First-principles data

- CuC$_2$N$_3$ in Cmcm, N monovacancy: the study of a defect in DD-RSH-CAM (with r²SCAN+rVV10's lattice and size correction) defect acceptor level above the VBM (DD-RSH-CAM) 3.35 eV, deepest defect level from the nearest band edge (DD-RSH-CAM) 2.10 eV, anion-vacancy donor transition level below E$_C$ calculated with DD-RSH-CAM 2.10 eV
- C in Immm, C vacancy: the study of a defect in DD-RSH-CAM (with r²SCAN+rVV10's lattice and size correction) defect acceptor level above the VBM (DD-RSH-CAM) 1.44 eV, depth of the deepest C vacancy level from the nearest band edge (DD-RSH-CAM) 0.36 eV, depth of the defect donor level below the conduction band edge (DD-RSH-CAM functional) 1.51 eV
- ordered Zn$_2$Ge$_{0.75}$Si$_{0.25}$O$_4$ in P$\bar{4}$, H in an interstitial position: the study of a defect in DD-RSH-CAM (with r²SCAN's lattice and size correction) defect acceptor level above the VBM (DD-RSH-CAM) 5.55 eV, deepest defect level from the nearest band edge (DD-RSH-CAM) 0.51 eV, E$_C$ − E$_D$ of interstitial hydrogen (DD-RSH-CAM) 0.51 eV, formation energy of interstitial H⁺ with the Fermi level at the valence band maximum (DD-RSH-CAM, H$_2$ gas reference) -3.64 eV
- HgPtO2 in P21/c, O vacancy: the study of a defect in DD-RSH-CAM (with r²SCAN's lattice and size correction) defect acceptor level above the VBM (DD-RSH-CAM) 2.07 eV
- LiPtRhO4 in P21/m, N on O's site: the study of a defect in DD-RSH-CAM (on r²SCAN's structures) defect acceptor level above the VBM (DD-RSH-CAM) 0.96 eV, deepest defect level from the nearest band edge (DD-RSH-CAM) 0.96 eV
- ordered ZnSn$_{0.5}$Si$_{0.5}$P$_2$ in I$\bar{4}$, P monovacancy: the study of a defect in DD-RSH-CAM (on r²SCAN's structures) defect acceptor level above the VBM (DD-RSH-CAM) 1.31 eV, DD-RSH-CAM energy separation between the deepest anion vacancy level and the nearer band edge 0.87 eV, depth of the defect donor level below the conduction band edge (DD-RSH-CAM functional) 1.16 eV
- As$_2$SeS$_2$ in P2$_1$/c, H in an interstitial position: the study of a defect in DD-RSH-CAM (with r²SCAN+rVV10's lattice and size correction) defect acceptor level above the VBM (DD-RSH-CAM) 1.43 eV, deepest defect level from the nearest band edge (DD-RSH-CAM) 0.57 eV, E$_C$ − E$_D$ of interstitial hydrogen (DD-RSH-CAM) 0.57 eV, formation energy of interstitial H⁺ with the Fermi level at the valence band maximum (DD-RSH-CAM, H$_2$ gas reference) 0.03 eV
- HgPdO$_2$ in C2/m, O monovacancy: the study of a defect in DD-RSH-CAM (with r²SCAN+rVV10's lattice and size correction) defect acceptor level above the VBM (DD-RSH-CAM) 1.83 eV, DD-RSH-CAM energy separation between the deepest anion vacancy level and the nearer band edge 0.53 eV
- Ag$_4$HgGe$_2$S$_7$ in Cc, H in an interstitial position: the study of a defect in DD-RSH-CAM (with r²SCAN's lattice and size correction) defect acceptor level above the VBM (DD-RSH-CAM) 1.82 eV, deepest defect level from the nearest band edge (DD-RSH-CAM) 0.30 eV, E$_C$ − E$_D$ of interstitial hydrogen (DD-RSH-CAM) 0.30 eV, formation energy of interstitial H⁺ with the Fermi level at the valence band maximum (DD-RSH-CAM, H$_2$ gas reference) -0.23 eV
- SrBiTiO3F3 in Pc, interstitial H: the study of a defect in DD-RSH-CAM (with r²SCAN+rVV10's lattice and size correction) defect acceptor level above the VBM (DD-RSH-CAM) 5.85 eV
- MgGeP$_2$ in I$\bar{4}$2d, Li dopant on a Mg site: the study of a defect in DD-RSH-CAM (with r²SCAN's lattice and size correction) defect acceptor level above the VBM (DD-RSH-CAM) 0.25 eV, deepest defect level from the nearest band edge (DD-RSH-CAM) 0.25 eV
- Ca3Cd2O5 in C2/m, interstitial H: the study of a defect in DD-RSH-CAM (with r²SCAN+rVV10's lattice and size correction) defect acceptor level above the VBM (DD-RSH-CAM) 4.21 eV, deepest defect level from the nearest band edge (DD-RSH-CAM) 0.02 eV, E$_C$ − E$_D$ of interstitial hydrogen (DD-RSH-CAM) 0.02 eV, formation energy of interstitial H⁺ with the Fermi level at the valence band maximum (DD-RSH-CAM, H$_2$ gas reference) -1.88 eV